crystal; symmetry; case; functional; remark; mean electron effective mass [electron masses]
C8H7BrO2; P-1, #2; (001)-plane biaxial strain: -1%; r2SCAN+D3(BJ); doubtful; 6.17